First-principles data

According to r2SCAN, HgP2 (Pna21) (at 600 K) has a lattice thermal conductivity within one 100 nm grain (a) of 0.55 W/(m K), a lattice thermal conductivity within one 100 nm grain (b) of 0.45 W/(m K) and a lattice thermal conductivity within one 100 nm grain (c) of 0.85 W/(m K).